1. carbon-doped oxide (SiCOH) with one CH3 for every three Si (amorphous Si30C10O55H30 model), reaction Si-O + H2 → Si-H + H-O of one molecule with one Si-O bond, one 1.61 Å bond taken as typical, in a 142° Si–O–Si linkage with 4 O on the attacked Si and 2 Si on the leaving-group O, once the product has formed: r²SCAN+rVV10 (remark: the glass is a bond-switching model) Bader effective charge of the Si being attacked 3.12 e, Bader charge on the leaving O atom -1.45 e, Bader charge of the molecule's attacking hydrogen -0.65 e, net Bader charge on the transferring H 0.63 e
2. single gas-phase pair of neutral Ru and Ir atoms, energetically lowest electronic state obtained: scalar-relativistic r²SCAN HOMO level at 1.5 Å separation -3.90 eV, HOMO level at 1.6 Å separation -3.97 eV, HOMO level at 1.8 Å separation -3.78 eV, HOMO level at 2 Å separation -4.88 eV